Simulation summary

Ir(111) with 1.0 Br per nm² on its terrace, etch step *IrBr + *Br → IrBr2(g) (the Ir is an adatom, and takes Br from the terrace), 1.02 nm² cell / r2SCAN+rVV10 (remark: the saddle may be that of another motion) / zero-point correction to the activation barrier -0.01 eV